Simulation summary

We ran LDA on FeAgSnSb (Pmn21) and found that its density of states within about 0.2 eV of the Fermi level is 0.859 states/eV per atom, its spin polarisation near the Fermi level is -42.81 % and its largest spin moment on one atom is 2.154 μB.
We ran PBEsol on Re (rhenium) (P6_3/mmc) (+1% uniaxial strain along [0001]) and found that its density of states within about 0.2 eV of the Fermi level is 0.691 states/eV per atom, its mean Fermi velocity is 5.565 10⁵ m/s, its energy relative to the unstrained cell is 2.605 meV/atom and its uniaxial stress, positive in tension is 5.923 GPa.
When AlCu (Pmmn) (+3.6% biaxial strain in the (010) plane) is calculated with PBE+D3(BJ), the density of states within about 0.2 eV of the Fermi level is 0.277 states/eV per atom, the mean Fermi velocity is 8.328 10⁵ m/s and the mean in-plane stress, positive in tension is 3.628 GPa.
When ordered Hf0.5Ti0.5W2 (F-43m) is calculated with vdW-DF-C09, the density of states within about 0.2 eV of the Fermi level is 0.439 states/eV per atom.
We ran r²SCAN on PdSn4 (Ccce) (remark: doubtful) and found that its density of states within about 0.2 eV of the Fermi level is 0.317 states/eV per atom.
We ran BLYP on SrBi2 (Cmcm) (on the lattice of CaBi2) (remark: doubtful) and found that its density of states within about 0.2 eV of the Fermi level is 0.397 states/eV per atom.
We ran r²SCAN on fcc Ir (Fm-3m) and found that its density of states within about 0.2 eV of the Fermi level is 0.869 states/eV per atom and its mean Fermi velocity is 8.244 10⁵ m/s.
When In2O (indium suboxide) (Pn-3m) is calculated with LDA, the density of states within about 0.2 eV of the Fermi level is 0.594 states/eV per atom.